DFT results

compound  space group  system  method  volume [Å³ per atom]
RuGe2  C2/m  -  PET-OMat-S (machine-learned potential)  16
NbW₈  I4/mmm, tetragonal  +3% biaxial strain in the (001) plane  MACE-MPA-0 (machine-learned potential)  17